Q: What does SCAN give for RbAgO2 (Pmmm) (at the lattice parameters of KAgO2)?
A: The calculated smallest direct gap is 1.629 eV.

Q: What does r²SCAN+SOC give for W8Hg (I4/mmm)?
A: The heat of formation is 0.30 eV atom⁻¹.

Q: What does HSE give for Cs2K2OAt2 (I4/mmm)?
A: The stiffness matrix element C33 is 15.76 GPa, the stiffness matrix element C44 is 1.73 GPa and the VRH Poisson's ratio is 0.301.

Q: What does r²SCAN give for BaSe3 (barium triselenide) (P-421m)?
A: The lowest zone-centre optic mode frequency (negative when imaginary) is 57.74 cm-1, the orientationally averaged electronic relative permittivity ε_r,∞ is 6.966 and the static refractive index n(0) averaged over directions is 2.639.

Task: estimate the GGA-PBEsol result for Mg2SO (Cmmm).
Answer: volume 17.3 A^3/atom

Task: estimate the r²SCAN result for Cd2Zn3SSe4 (R3m) (-1.5% biaxial strain in the (11-20) plane).
Answer: volume 24.0 A^3/atom

Task: estimate the r²SCAN result for Y2AsN (P4/mmm).
Answer: volume 20.0 A^3/atom

Task: estimate the PBEsol+SOC result for W3TiC2Si2 (P3m1).
Answer: electronic density of states near the Fermi level (within about 0.2 eV) 0.459 states/eV per atom

Q: What does AM05 give for TaNb2W3C3 (P3m1) (remark: doubtful: it includes the strain energy of another functional's geometry)?
A: The heat of formation is -0.36 eV atom⁻¹.

Task: estimate the HSE result for Cs2SeBr6 (Fm-3m).
Answer: calculated bandgap energy 2.63 eV

Task: estimate the GGA-PBEsol result for Pb4CdSTe4 (R-3m) ((0001) biaxial strain, ε = -0.8%).
Answer: lowest zone-centre optic mode frequency (negative when imaginary) 32.37 cm-1

Task: estimate the r²SCAN+rVV10 result for Sn4S2Se5Te (P3m1) (remark: without LO-TO splitting).
Answer: highest phonon wavenumber at q = 0 (without LO–TO splitting) 313 cm-1